| Formula | Space group | Case | Method | Calculated band gap [eV] |
|---|---|---|---|---|
| CsKAsH | P3m1, trigonal | on the lattice of CsKPH | HSE06 hybrid DFT | 1.55 |